Simulation summary

r2SCAN meta-GGA predicts that the (11-1) surface of CaMg5Se6 (space group C2/m) (ending in Se over 2 Mg) has a surface energy γ of 0.6 J m-2.
r2SCAN meta-GGA predicts that the rock-salt scandium monoselenide (1 1 0) surface (terminated by a half-occupied layer of ScSe, with ScSe beneath) has a surface energy γ of 0.7 J m-2.
r²SCAN+rVV10 gives the (10-10) surface of K5AuP2 (space group P63/mmc) (ending in half a plane of K over K3AuP2) a surface energy γ of 0.3 J m-2.
r2SCAN meta-GGA predicts that the C4GaV8 (0 1 0) surface (space group C2/m, no. 12) (C4GaV8-terminated, with C4GaV8 beneath) has a surface energy γ of 3.2 J m-2.
r2SCAN meta-GGA gives the monoclinic indium orthotantalate (0 1 0) surface (terminated by 2 O, with In beneath) a surface energy γ of 1.0 J m-2.
r2SCAN meta-GGA predicts that the Chevrel-phase KMo6S8 (11-20) surface (S-terminated, with MoS beneath) has a surface energy γ of 0.5 J m-2.
r2SCAN meta-GGA predicts that the BiCaCuS3 (0 0 1) surface (space group P2_1/m, no. 11) (S-terminated, with S and Bi beneath) has a surface energy γ of 0.4 J m-2.
r2SCAN meta-GGA predicts that the ferroelectric strontium bismuth tantalum oxide (1 0 0) surface (terminated by a half-occupied layer of O, with Bi beneath) has a surface energy γ of 0.9 J m-2.
r²SCAN+rVV10 gives the Cd3Hg2S4Se (1 0 0) surface (space group I-4m2, no. 119) (Cd3Hg2S4Se-terminated, with Cd3Hg2S4Se beneath) a surface energy γ of 0.5 J m-2.
r2SCAN meta-GGA predicts that the (100) surface of Cd4Al6O12Te (space group I-43m) (ending in half a plane of Al over 2 Cd) has a surface energy γ of 1.6 J m-2.
r2SCAN meta-GGA predicts that the Fe2ScSi2 (1 1 0) surface (space group Pbcm, no. 57) (Si-terminated, with Fe beneath) has a surface energy γ of 2.3 J m-2.
r2SCAN meta-GGA gives the Dy4MgRh (1 1 0) surface (space group F-43m, no. 216) (Mg-terminated, with Rh, 5 Dy and Dy6Mg2Rh2 beneath) a surface energy γ of 1.2 J m-2.
r2SCAN meta-GGA predicts that the Gd2GeO5 (0 0 1) surface (space group P2_1/c, no. 14) (terminated by O (out of GdO), with Gd, Ge, a half-occupied layer of O, O, O, Gd (out of GdO), GdO, O, O, Gd, Ge, 4 O, Ge, Gd, O, O, GdO and GdO beneath) has a surface energy γ of 0.9 J m-2.
r2SCAN meta-GGA predicts that a (1 0 0)-oriented surface of Ni3B (trinickel boride) (space group Pnma, no. 62) (Ni-terminated, with B beneath) has a surface energy γ of 2.9 J m-2.
r²SCAN+rVV10 gives the HgRbSbSe3 (0 0 1) surface (space group P2_1/c, no. 14) (Hg-terminated, with Se beneath) a surface energy γ of 0.4 J m-2.
r2SCAN meta-GGA gives the Ca2GaPt2 (1 1 -1) surface (space group C2/c, no. 15) (CaGa-terminated, with Pt beneath) a surface energy γ of 1.0 J m-2.